Simulation summary

Within PBEsol, NdZnAsO (R-3m) is found to have a weighted surface energy γ̄ (Wulff shape) of 0.56 J/m2, a dominant facet family's share of the equilibrium crystal shape (ECS) area of 75 %, a flatness of the Wulff polyhedron of 1.14, an elongation of the Wulff shape of 1, a sphericity of the Wulff shape of 0.84 and a formation energy E_f of 5 nm NPs of -1.696 eV per atom.